Compound; System; Method; Remark; Activation energy of non-dissociative desorption at 250 °C (Arrhenius) [eV]; log10 of the attempt frequency for molecular desorption in s⁻¹ at 250 °C; 150 °C rate constant for desorption as the intact molecule, as log10(k/s⁻¹); 250 °C rate constant for desorption as the intact molecule, as log10(k/s⁻¹)
amorphous HfO2 with 6.7 OH/nm²; "dimethylbis(methylcyclopentadienyl)hafnium adsorbed on a full inhibitor layer of acetylacetone (enol) (bound by Hacac + OH* → C5H7O2* + H2O; 3.3 per nm²), 1.19 nm² cell"; transition-state theory on r2SCAN+rVV10; "not checked against measurements; one patch of a glass that a learned potential made; with estimated vibrations"; 0.59; 18.4; 11.3; 12.7